First-principles data

Compound  Method  Remark  Minimum Si(ads)-Si(surf) bond distance [Å]  Shortest interfacial Si–Mo bond, adsorbate Si to surface Mo [Å]  Shortest interfacial Br–Mo bond, adsorbate Br to surface Mo [Å]  Chlorine–silicon bond length in the adsorbate [Å]  Silicon–bromine bond length in the adsorbate [Å]
SiBrCl on the Mo/Si-terminated (110) surface of tetragonal MoSi2  rev-vdW-DF2  some starts fell apart, so it may be short-lived  2.27  2.96  2.77  2.10  2.41